Calculated properties

Q: What does PBEsol on r²SCAN geometries give for the recoil ejection of SiCl3 from the surface of initially bare Si(100), with buckled dimers (p(2×2)), then modified (added Cl: 10.2 per nm²) (kick along the outward normal to the group SiCl3 as a whole, which has 1 Si-Si bond to the surface and whose Si lies 1.03 Å below the highest atom, 1.18 nm² cell at 0 K) (remark: the same calculation in r2SCAN missed its lab check on differences between elements' cohesive energies)?
A: The frozen-atom removal energy (to take neutral SiCl3 far away with every atom frozen) is 2.67 eV.